First-principles data

Within DD-RSH-CAM, the point defect Au_i in Al7BN8 [Cm, no. 8] (alloy with an ordered atomic arrangement) is found to have a nearest-neighbour distance d_NN of Au (neighbour: N), charge +3 of 2.00 angstrom, a nearest-neighbour distance d_NN of Au (neighbour: N), charge +2 of 2.03 angstrom, a nearest-neighbour distance d_NN of Au (neighbour: B), charge +1 of 1.97 angstrom, a nearest-neighbour distance d_NN of Au (neighbour: B), charge -1 of 1.94 angstrom, a nearest-neighbour distance d_NN of Au (neighbour: B), charge -2 of 1.95 angstrom and a nearest-neighbour distance d_NN of Au (neighbour: B), charge -3 of 1.97 angstrom.